Computed values

Compound  Case  Functional  Remark  Mean F-Zr ICOHP (added F bonded to 1 Zr) [eV]  Mean F-Zr bond order ICOBI (added F bonded to 1 Zr)
fluorinated monoclinic ZrO2(001), with 7.5 bridging F per nm², after adsorbing 3.7 HF per nm²  1.07 nm² cell  r²SCAN+rVV10  from a provisional projection  -6.39  0.80